First-principles data

LAK ΔSCF on r2SCAN geometries gives a Ga atom (neighbours O at 1.85, 1.88 and 1.92 Å; H at 1.59 Å; nearest metal Ga at 3.16 Å; 1.59 Å from the defect) at an O vacancy holding one H (charge +1; as H on metal; the missing O was bonded to 2 Ga and 1 Zn; nearest metals Ga at 1.6 Å, Zn at 2.4 Å, Ga at 2.4 Å, Ga at 3.1 Å and Ga at 3.1 Å) in amorphous Ga-Zn oxide (Ga:Zn = 2:1) (remark: not checked against measurements; a learned potential made the glass; without the cell's charged background, about 0.2 eV higher per unit of positive charge) a Ga 2p BE shift vs. mean Ga BE of the defect-free film of 0.60 eV.